DFT results

PBE0-D3(BJ)/SMD//B3LYP-D4 run on the aqueous cleavage of the Si-N bond of Si(CH3)2(NH2)-NHSiH3 (a cluster model of SiCN) by F⁻, 3 further explicit waters, etchant at 1 mol/L, associative path (remark: this method missed its lab check) finished: free energy of the pre-reaction complex with respect to the isolated reactants at 25 °C = 19.5 kJ mol⁻¹, ΔG‡(TS1) vs. separated reactants (Si–F formation, 25 °C) = 89.6 kJ mol⁻¹, ΔG(INT) vs. separated reactants (adduct, 25 °C) = 82.1 kJ mol⁻¹, free-energy change from the separated reactants to the second transition state (Si–N bond scission accompanied by hydrogen transfer) at 25 °C = 93.9 kJ mol⁻¹, ΔG(separated reactants → product complex) at 25 °C = 52.5 kJ mol⁻¹